DFT results

a free-standing (011) slab of polar orthorhombic (Pca21) ZrO₂ with 8 cation layers (c as the polar axis, unpassivated) was studied in r2SCAN+rVV10 (remark: not checked against measurements; it may have no barrier to the lower form; only metastable), where its effective coordination number in cation layer 1 (counted from the polarization's positive face) equals 5.3, its effective coordination number in cation layer 2 (counted from the polarization's positive face) equals 6.6, its effective coordination number in cation layer 3 (counted from the polarization's positive face) equals 6.2, its effective coordination number in cation layer 4 (counted from the polarization's positive face) equals 6.2, its effective coordination number in cation layer 5 (counted from the polarization's positive face) equals 6.6 and its effective coordination number in cation layer 6 (counted from the polarization's positive face) equals 6.7.